{"compound": "Pb2SeSn2Te3", "space_group": "R3m", "method": "DFT (LDA)", "theoretical lowest direct bandgap [eV]": 0.245}
{"compound": "ScNb2Si2", "space_group": "P4/mbm", "method": "DFT-PBEsol", "remark": "without LO-TO splitting", "top zone-centre optical mode [1/cm]": 458}
{"compound": "Al3AsP2", "space_group": "I-4m2", "method": "PET-MAD-S 1.6 (machine-learned potential)", "elastic stiffness constant C44 [GPa]": 58.96, "Poisson's ratio (Voigt–Reuss–Hill average)": 0.249, "hardness (Vickers, empirical estimate) [GPa]": 6.797, "polycrystalline longitudinal sound velocity [km s⁻¹]": 6.902, "polycrystalline shear wave velocity [km s⁻¹]": 3.988, "Debye temperature from elastic constants [K]": 475.5}
{"compound": "CSiSn6", "space_group": "P3m1", "method": "DFT (r2SCAN)", "volume per atom [Å³ per atom]": 28}